First-principles data

According to rev-vdW-DF2, the reaction AlH3(N(CH3)3)* → AlH2(N(CH3)3)* + H* on Al/Ni-terminated NiAl(110) precovered with 3.7 (Cp) per nm² (supercell area of 1.64 nm²) (remark: this method missed its lab check on clean surfaces' barriers; the layer rearranges into a higher form than its reference, and a lower one may exist) has a transition-state energy relative to the adsorbed reactant of 0.10 eV and an apparent activation energy relative to the gas-phase reactant of -0.98 eV.